Computed values

[r²SCAN ΔSCF on r²SCAN+rVV10 geometries] bare CoSi2(111), ending in a Si-Co-Si trilayer, Cl atom (in Cl2W; bonded to W, and to Si of the surface) of reacted WCl5 (split into Cl2W (on Co and Si), 2 × Cl (on Si) and Cl (on Co and Si)), coverage 0.91 per nm² (remark: its lab check passed, but had no case like this; other products may be lower): Cl 2p3/2 binding energy (referenced to the Fermi level, calibrated to one measured line) = 198.61 eV